Simulation summary

Tl4BiSb3 [#139] (on the lattice of In4BiSb3) was studied in r²SCAN+D3(BJ), where its lowest optical phonon at the zone centre (negative if imaginary) equals -93.95 cm⁻¹.
Within PBEsol, CaHf2Pt3 [P4/mmm] is found to have a lowest optical phonon at the zone centre (negative if imaginary) of 40.28 cm⁻¹.
Within PBEsol, ZrAu4 [I4/m] is found to have a lowest optical phonon at the zone centre (negative if imaginary) of 80.21 cm⁻¹.
Within PBEsol, Al4AsSe3 [I4/mmm] is found to have a lowest optical phonon at the zone centre (negative if imaginary) of 83.43 cm⁻¹.
chalcopyrite CuBSe2 [#122] (+1.5% biaxial strain in the (001) plane, other dimensions held) was studied in PBEsol, where its lowest optical phonon at the zone centre (negative if imaginary) equals 74.37 cm⁻¹, its mean electronic relative permittivity equals 9.985 and its long-wavelength refractive index (mean over directions) equals 3.160.
Within r2SCAN, In3AlP2 [#72] (on the lattice of Na3AlP2) is found to have a lowest optical phonon at the zone centre (negative if imaginary) of -81.84 cm⁻¹.
Within r2SCAN, SrMg2Ti2O7 [#44] is found to have a lowest optical phonon at the zone centre (negative if imaginary) of -130.5 cm⁻¹, a mean electronic relative permittivity of 4.571 and a long-wavelength refractive index (mean over directions) of 2.138.
LiMg2GaS4 [#121] was studied in r²SCAN+D4, where its lowest optical phonon at the zone centre (negative if imaginary) equals 124.8 cm⁻¹, its mean electronic relative permittivity equals 4.099, its long-wavelength refractive index (mean over directions) equals 2.025 and its birefringence (extraordinary less ordinary index) equals 0.028.
Within r2SCAN, SnSi2Ge3 [Cm] (-1% biaxial strain in the (001) plane) is found to have a lowest optical phonon at the zone centre (negative if imaginary) of 70.38 cm⁻¹.
Within PBEsol, Hg3S2Se [#186] is found to have a lowest optical phonon at the zone centre (negative if imaginary) of 16.17 cm⁻¹, a mean lattice thermal conductivity at 300 K of 0.839 W/(m K), a lattice thermal conductivity along the c axis at 300 K of 0.794 W/(m K) and a mean lattice thermal conductivity at 300 K with a single isotope of each element of 0.841 W/(m K).
InHf2Ti [#123] was studied in PBEsol, where its lowest optical phonon at the zone centre (negative if imaginary) equals 80.32 cm⁻¹.
SrCa2SSe2 [Immm] (-3.6% biaxial strain in the (001) plane, other dimensions held) was studied in r2SCAN, where its lowest optical phonon at the zone centre (negative if imaginary) equals 117.4 cm⁻¹, its mean electronic relative permittivity equals 4.984 and its long-wavelength refractive index (mean over directions) equals 2.232.
Within HSE06, Pd2RhAl [#123] is found to have a lowest optical phonon at the zone centre (negative if imaginary) of 127.8 cm⁻¹.
Within LDA, MgZrP2 [R-3m] is found to have a lowest optical phonon at the zone centre (negative if imaginary) of 150.2 cm⁻¹.
Cu4Zn2Si2Se5S3 [#1] (+6.75% shear strain between [001] and [100]) was studied in r2SCAN, where its lowest optical phonon at the zone centre (negative if imaginary) equals 54.47 cm⁻¹.
NbTi2SiC4 [#156] was studied in MACE-MPA-0 (machine-learned potential), where its lowest optical phonon at the zone centre (negative if imaginary) equals 79.76 cm⁻¹.